Simulation summary

| Formula | Symmetry | System | Method | Remark | Result |
|---|---|---|---|---|---|
| Ti<sub>2</sub>CN | I4<sub>1</sub>/amd, tetragonal | F<sub>i</sub>, kick-out configuration with F on the N site, in equilibrium with 1 bar F<sub>2</sub>, provided no compound precipitates | PBEsol on rescaled r2SCAN geometries | not checked against measurements; the lowest interstitial has a host atom off its site, which may take a high barrier to reach; in the undisturbed crystal it would dissolve less, bind to vacancies much more strongly and perhaps move faster | log₁₀ c<sub>eq</sub> (dissolved F atoms per host atom, T = 100 °C) -16.1; log₁₀ c<sub>eq</sub> (dissolved F atoms per host atom, T = 400 °C) -10.7; log₁₀ c<sub>eq</sub> (dissolved F atoms per host atom, T = 800 °C) -8.1 |
| GeSe<sub>2</sub> glass | - | one HCl molecule, at the bottleneck of one simulation cell, centered 1.69 Å from the nearest atom of the unperturbed glass, shortest guest–host contact H···Se 2.20 Å | r2SCAN+rVV10 | not checked against measurements; a learned potential made the glass; the gas only turns or shifts at the saddle; the barrier is only a lower bound for its path; a lower path may be missing; the top is approximate, as no saddle converged | activation energy for permeation, from the gas phase to the top of the easiest path through the glass 0.75 eV; change in the permeation barrier due to zero-point motion 0.04 eV |
| rutile-phase TiO<sub>2</sub> containing 1 Ga and 1 P in place of Ti atoms per 16 formula units | - | minimum-energy configuration among those examined, no residual stress, sp. gr. P1, rutile parent-cell axes (a ≤ b) | PBEsol on r2SCAN+rVV10 geometries | this method missed its lab check; the rutile cell can't hold a distortion that may lower it | optical dielectric constant ε<sub>opt</sub> (E ∥ a) 6.39; b-axis optical permittivity 6.45; ε<sub>∞</sub> along c 7.69 |
| F at a subsurface interstitial site of Si-terminated PtSi(011) | - | cell axes ordered b < a < c, 5.1 atoms/nm² of F (4 per cell), weakest-bound adatom at its most stable site no deeper than 2.37 Å, remaining adatoms on the surface | r2SCAN+rVV10 on rescaled rev-vdW-DF2 geometries | the same calculation in rev-vdW-DF2 missed its lab check on pure metals | energy difference ΔE with respect to F at the surface adsorption site 3.39 eV |
| transition state for conversion of WO(CH<sub>3</sub>O)<sub>3</sub>Cl and CH<sub>3</sub>OH into WO(CH<sub>3</sub>O)<sub>4</sub> and HCl by homogeneous vapor-phase protonolysis | - | on the singlet surface | ωB97X-D3(BJ) | - | r(H–Cl) for the bond being formed 1.40 Å; Mayer bond order of the developing hydrogen–chlorine bond 0.73 |
| Au(111) slab, initially bare, with O surface coverage of 10.3 atoms per square nanometre | - | lateral cell area of 0.87 nm² | RPBE//r2SCAN+rVV10 | a rebuilt layer, which a real surface needn't reach; r2SCAN+rVV10 missed its lab check on level shifts | WF 5.56 eV; ΔWF vs. unmodified surface 0.57 eV |
| antipolar orthorhombic (Pbca) ZrO<sub>2</sub> co-doped with 3.12 cat.% Mg and 6.25 cat.% Ta | - | fully relaxed, single Zr<sub>29</sub>Ta<sub>2</sub>MgO<sub>64</sub> SQS | r2SCAN+rVV10 | not checked against measurements | smallest of the three pseudocubic lattice parameters 5.017 Å; pseudocubic lattice parameter b<sub>pc</sub>, with a<sub>pc</sub> ≤ b<sub>pc</sub> ≤ c<sub>pc</sub> 5.072 Å; longest pseudocubic axis 5.245 Å |
| wurtzite aluminium nitride | P6<sub>3</sub>mc, hexagonal | Ta<sub>Al</sub>, charge 0, spin 1, about C3v symmetry, nucleus: Al with 4 N at 1.87 to 1.92 Å, 2.88 Å from the atom with the most spin, mean of 3 alike | r2SCAN on HSE06 geometries | - | quadrupole coupling constant C<sub>Q</sub>(²⁷Al) -3.38 MHz; Voronoi spin population of the atom 0.034 electrons |
| Ga vacancy point defect near the junction of GaN(0001) and Al<sub>0.25</sub>Ga<sub>0.75</sub>N lattice-coherent with it in the plane | - | 4.2 Å deep on the Al<sub>0.25</sub>Ga<sub>0.75</sub>N side of interface 1 with Ga-polar (0001) GaN, 4 N neighbours | HSE06 | one site in one model; shallow levels aren't counted; the defect moves or rebonds away from this site | most stable defect charge state with the Fermi energy at the valence-band maximum of GaN 4 e; stable charge state for the Fermi level at the GaN conduction band minimum -3 e |
| α-cristobalite SiO<sub>2</sub>(101) with 4.9 F atoms per nm² | - | ligand transfer F* + SiF2Cl2 → Cl* + SiF3Cl, which hands Cl to a top Si atom (originally bonded to 3 O and 1 F), lateral cell area of 1.63 nm² | r2SCAN+rVV10 | - | QTAIM charge of the reacting F atom in the transition state -0.90 e; QTAIM charge of the reacting Cl atom in the transition state -0.72 e |
| Ge(110) with a single hydrogen atom chemisorbed on each first-layer germanium atom | - | etch step (*Ge)(*GeH)GeI2 + HI(g) → (*Ge)GeI3 + *GeH2 (HI breaking the Ge-Ge chain bond; once the site has reacted with 1 HI), periodic slab with a lateral area of 1.36 nm² | RPBE//r2SCAN+rVV10 | not checked against measurements; other bonds change too | energy of the product state with respect to the non-interacting reactants -1.44 eV |
| gas-phase protonolysis Rh(hfac)(CO)<sub>2</sub> + N<sub>2</sub>H<sub>4</sub> → Rh(NH<sub>2</sub>NH)(CO)<sub>2</sub> + Hhfac | - | Hhfac: hexafluoroacetylacetone (enol), hfac: hexafluoroacetylacetonate | ωB97X-D3(BJ) | - | newly formed Rh–N bond distance in product 1 2.01 Å; Mayer bond order of the new Rh-N bond in the first product 1.17; q<sub>Hirshfeld</sub>(Rh) in product 1 0.15 e; H-O bond length in the second product (bond formed by the reaction) 0.99 Å; Mayer bond order between the newly bonded H and O atoms in the second product 0.88 |
| amorphous gallium zinc oxide with an atomic Ga:Zn ratio of 1:2 | - | Zn atom (bonded to 4 O; 4.00 Å from the defect) at an O vacancy (charge 0; the missing O was bonded to 1 Ga and 2 Zn; nearest metals Zn at 1.3 Å, Ga at 1.6 Å, Zn at 1.7 Å, Zn at 3.4 Å and Ga at 3.5 Å) | LAK on r2SCAN geometries | such values missed their lab check; a learned potential made the glass | ⁶⁷Zn C_Q -23.3 MHz |
| bilayer of a-Hf<sub>0.5</sub>Zr<sub>0.5</sub>O<sub>2</sub> on top of a-SiO<sub>2</sub> | - | O vacancy (charge +2; 5.6 Å into the amorphous Hf0.5Zr0.5O2 from the interface; nearest its centre are Zr at 2.0 Å, O at 2.1 Å and O at 2.1 Å) in a stack | PBEsol on HSE06 geometries | atoms' shifts narrowly missed their lab check; one small model of the interface; includes a wider rearrangement of the stack | defect-induced initial-state Zr 3d CLS of a single atom at 2.7 Å from the centre of the defect -0.01 eV; initial-state contribution to the defect-induced O 1s binding-energy shift ΔE<sub>B</sub> of an individual atom 2.9 Å from the defect center (algebraically lower of 2 distinct shifts at that distance) 0.10 eV; defect-induced O 1s core-level binding energy shift (initial-state approximation, single atom at 2.9 Å from the defect centre, higher-valued of 2 groups there) 0.57 eV; initial-state contribution to the defect-induced O 1s binding-energy shift ΔE<sub>B</sub> of an individual atom 3.1 Å from the defect center (algebraically lower of 2 distinct shifts at that distance) 0.10 eV; defect-induced O 1s core-level binding energy shift (initial-state approximation, single atom at 3.1 Å from the defect centre, higher-valued of 2 groups there) 0.24 eV; defect-induced initial-state O 1s CLS of a single atom at 3.3 Å from the centre of the defect 0.19 eV |
| Si(110), with one H on each top Si atom | - | etch step (*Si)(*SiH)2Si(OH) + OH(g) → (*SiH)2Si(OH)2 + *Si• (OH• breaking the Si-Si back bond), 1.25 nm² cell | r2SCAN+rVV10 | not checked against measurements | reaction energy ΔE<sub>r</sub> from the isolated reactants to the product -2.52 eV |
| amorphous InGaZnO4 (cooled at 3 K/ps) | - | Zn atom (bonded to 4 O at 1.93 to 2.01 Å), defect-free, quenched sample 6 | LAK on r2SCAN geometries | such values missed their lab check; a learned potential made the glass | ⁶⁷Zn C_Q 13.1 MHz |
| vapor-phase conversion of Ti(CH<sub>3</sub>)<sub>3</sub>F and Al(CH<sub>3</sub>)<sub>3</sub> into Ti(CH<sub>3</sub>)<sub>4</sub> and Al(CH<sub>3</sub>)<sub>2</sub>F by exchange of ligands | - | - | PW6B95-D3(BJ)//ωB97X-D3(BJ) | not checked against measurements | enthalpy of reaction at 298 K 30.4 kJ mol⁻¹ |
| amorphous oxide with a metal composition of In:Ga:Zn = 1:3:6 | - | O atom (bonded to 1 Ga and 3 Zn at 1.92 to 2.08 Å), quenched structure 5, no defects | r2SCAN with semicore states | such values missed their lab check; a learned potential made the glass | oxygen-17 quadrupolar coupling C_Q 2.50 MHz |
| amorphous gallium zinc oxide with an atomic Ga:Zn ratio of 1:1 | - | Ga atom (bonded to 4 O; 3.51 Å from the defect) at interstitial H (charge -1; as H on metal; nearest metals Zn at 1.6 Å, Zn at 1.8 Å, Ga at 3.1 Å, Ga at 3.1 Å and Zn at 3.3 Å) | HSE06 on r2SCAN geometries | such values missed their lab check; a learned potential made the glass; usually not the lowest form at this charge | ⁷¹Ga NMR quadrupolar coupling parameter C_Q -18.2 MHz |
| oxygen vacancy (V_O) in amorphous indium gallium magnesium oxide with In:Ga:Mg = 1:1:1 | - | sample of 24 electron-trapping sites, Fermi energy at the conduction band edge | r²SCAN | a learned potential made the glass; not checked against measurements | percentage of sites favoring the 0 charge state energetically 62 %; percentage of sites favoring the +2 charge state energetically 38 % |
| pristine Ta-terminated θ-TaN (0001) surface | - | ordered monolayer of the thiol C18H38S (R-SH → RS* + ½ H2, R = octadecyl), surface density 3.84 molecules per nm², 2 in each cell | rev-vdW-DF2 | not checked against measurements; the uncoated surface has a lower, rebuilt form | reaction energy per molecule relative to the uncoated surface and gas-phase molecules (negative = favorable) -4.45 eV; areal reaction energy ΔE/A (uncoated surface and gas as reference, ΔE < 0 favorable) -17.1 eV/nm² |
| a free-standing (001) film of 6 cation layers cut from polar orthorhombic (Pca21) Hf0.5Zr0.5O2 | - | polar axis c, Hf and Zr in alternate planes, 1×2 cell, with 2 × (OH⁻ added on the positive face and H⁺ added on the negative face), doped with 1 Ce for Hf per 53 Å² cell, dopants in the outermost cation layer at the polarization's negative face | PBEsol on r2SCAN+rVV10 geometries | the same calculation in r2SCAN+rVV10 missed its lab check | Ce dopant segregation energy referenced to the mid-film position, negative for favorable segregation -0.914 eV per Ce |
| bare (110) surface of RuAl | - | ordered monolayer of the phosphonic acid C2H7O3P (R-PO(OH)2 → RPO3H* + ½ H2, R = ethyl), surface density 3.19 molecules per nm², 2 in each cell | BEEF-vdW on rev-vdW-DF2 geometries | this kind of calculation missed its lab check; r2SCAN+rVV10's magnetism here may be an artefact; such changes were mostly too negative | WF shift vs. uncoated substrate -1.38 eV |
| zb-GaN:Be,Si with Be on 12.5% and Si on 12.5% of cation sites | - | fully relaxed, single Ga<sub>36</sub>Be<sub>6</sub>Si<sub>6</sub>N<sub>48</sub> SQS | r2SCAN+rVV10 | - | mean net Bader charge of Ga 1.65 e; mean net Bader charge of Si 3.14 e; mean net Bader charge of Be 1.73 e; mean net Bader charge of N -1.85 e |
| surface reaction IrCl(CO)<sub>3</sub>(ads) + Si(ads) → Ir(CO)<sub>3</sub>(ads) + SiCl(ads) on Ir(111) bearing 7.8 preadsorbed Si per nm² | - | simulation cell of 1.03 nm² in the surface plane | rev-vdW-DF2 | this method missed its lab check on clean surfaces' barriers; the barrier may be far too high, as the path may not begin at the reactant's lowest pose; only an estimate, as no saddle converged | TS energy shift, covered minus clean surface, gas-referenced 2.15 eV |
| AlN:Hf with compensating cation vacancies, layered hexagonal with the layers fixed flat, cation-site fractions 6.25% Hf and 2.08% vacant | - | +3% biaxial strain relative to the wurtzite phase's (0001) plane, one Al<sub>44</sub>Hf<sub>3</sub>N<sub>48</sub> SQS cell | HSE06 on r2SCAN+rVV10 geometries | not checked against measurements | film energy relative to the wurtzite-type film 164.3 meV per formula unit |
| clean Co(0001) surface | - | surface Co atom (bonded to 9 Co, and to Ta of the adsorbate; 0.2 Å below the adsorbate-free surface's top heavy atom) beside the adsorbed product of the step TaCl5 → TaCl4* + Cl*, surface coverage 1.19 nm⁻² | RPBE ΔSCF on r2SCAN+rVV10 geometries | its lab check passed, but had no case like this; its calibration, in a metal, may not carry over; the product may have lower forms; about the mean of a spin-split line | Co 2p3/2 core-level binding energy relative to E<sub>F</sub> (calibrated against one experimental peak) 778.62 eV |
| regular Si-O bond near the interface of SiO<sub>2</sub> on the polar faces of GaN | - | 1.3 Å into the amorphous SiO2 from interface 1, the Ga face, (0001), of GaN against SiO2, total charge 0, reaction: among the atoms of Si-O + HCl, a step that breaks O-H and forms O-H | r2SCAN+rVV10 | one path at one site in one model; a more direct path may be much lower; not checked against measurements | energy at the top of the minimum-energy path relative to the unreacted neutral site and isolated HCl -0.52 eV |
| beta-Ga<sub>2</sub>O<sub>3</sub> (010) (clean surface) | - | Cl atom (bonded to Hf; Cl-Hf 2.31 Å) of intact adsorbed HfCl4, surface coverage 0.73 nm⁻² | r2SCAN+rVV10 | the surface is metastable, as it has a lower form; at best metastable, as a reacted form is lower; a bond of the surface opens | height above the topmost non-hydrogen atom of the adsorbate-free surface 2.1 Å |
| reaction AlH2(Cp)* → AlH2* + (Cp)* on Al-terminated NiAl(100) | - | - | harmonic transition-state theory on optB88-vdW//rev-vdW-DF2 | the same calculation in rev-vdW-DF2 missed its lab check on barriers; the barrier may be far too high, as the top wasn't joined to the reactant; no saddle, as the path falls straight to the products | log10 of the reverse rate constant in s⁻¹ at 300 °C, per site at unit coverages 4.4; log₁₀ of the surface reaction probability per collision from the gas phase at 300 °C 0.0 |
| boron monoarsenide | F-43m, cubic | Ge substituting for As at the B core of a 90° Shockley partial, Burgers vector 1/6⟨112⟩, line along ⟨110⟩, glide plane (111), core structure: glide set, with the double-period reconstruction, one defect per 13.5 Å of line | r²SCAN | - | shortest bond length of Ge at the dislocation core in the -1 charge state 2.08 Å; q_Löwdin(Ge) at the dislocation core, defect charge q = -1 0.38 e; distance r from the core center, most stable site, charge state -1 3.9 Å; excess Voronoi volume of its most stable site in the clean dislocation core, for charge state -1 8.6 % |
| a free-standing (011) film of 8 cation layers cut from polar orthorhombic (Pca21) ZrO2 | - | polar axis c, 1×2 cell, with 1 × (O²⁻ added on the positive face and O²⁻ taken off on the negative face) per 76 Å² cell | r2SCAN+rVV10 | not checked against measurements; the bare film is only metastable | per-pair energy of adding charges to the surfaces of the bare film (negative means energetically favourable) -1.459 eV; IE shift vs. bare film (from bulk E<sub>v</sub>, avg. of both faces) 0.21 eV |